Within r²SCAN, monoclinic Ca₂Mg₃Pt₂Ga (Cm, no. 8) is found to have an optical reflectivity R at 450 nm of 53 %, an optical reflectivity R at 550 nm of 55 %, an optical reflectivity R at 633 nm of 66 % and an optical reflectivity R at 650 nm of 66 %.